With r²SCAN, we obtain for the 99Ru Mössbauer spectrum of orthorhombic Ru₂Ca₃SrO₈ (space group Iba2, no. 45) an average isomer shift relative to Ru metal of -0.25 mm/s.
With r²SCAN, we obtain for the 99Ru Mössbauer spectrum of tetragonal Ga₃Ru₄B₂ (space group P4/mmm, no. 123) an average isomer shift relative to Ru metal of -0.50 mm/s.
With r²SCAN, we obtain for the 99Ru Mössbauer spectrum of orthorhombic Ga₄Ru₃Sc (space group Pmma, no. 51) an average isomer shift relative to Ru metal of -0.57 mm/s.
With r²SCAN, we obtain for the 99Ru Mössbauer spectrum of trigonal Ru₂MgO₆ (space group P321, no. 150) an average isomer shift relative to Ru metal of 0.01 mm/s.
Calculations on the 99Ru Mössbauer spectrum of monoclinic SrRuO₃ (monostrontium ruthenate) (space group C2/c, no. 15) with r²SCAN yield an average isomer shift relative to Ru metal of -0.28 mm/s.
Calculations on the 99Ru Mössbauer spectrum of orthorhombic Ru₅MnHf₆ (space group Immm, no. 71) with r²SCAN yield an average isomer shift relative to Ru metal of -0.06 mm/s.
With r²SCAN, we obtain for the 99Ru Mössbauer spectrum of Ru4AlGe3 (space group P4/mmm) an average isomer shift relative to Ru metal of -0.59 mm/s.
Calculations on the 99Ru Mössbauer spectrum of ThSc3Ru4 (space group R-3m) with r²SCAN yield an average isomer shift relative to Ru metal of -0.20 mm/s.
With r²SCAN, we obtain for the 99Ru Mössbauer spectrum of NaLaRu2O8 (space group P1) an average isomer shift relative to Ru metal of 0.40 mm/s.
With r²SCAN, we obtain for the 99Ru Mössbauer spectrum of orthorhombic Ru₅WTa₆ (space group Immm, no. 71) an average isomer shift relative to Ru metal of -0.02 mm/s.
With r²SCAN, we obtain for the 99Ru Mössbauer spectrum of triclinic IrRu₂V (space group P1, no. 1) an average isomer shift relative to Ru metal of 0.01 mm/s.
With r²SCAN, we obtain for the 99Ru Mössbauer spectrum of orthorhombic Al₅ZnRu₆ (space group Immm, no. 71) an average isomer shift relative to Ru metal of -0.40 mm/s.